Calculated properties

According to r2SCAN+D3(BJ), Be$_{2}$IBr$_{3}$ (space group Cm, No. 8) has an average distance between I and its 2 nearest neighbours of 2.416 Å.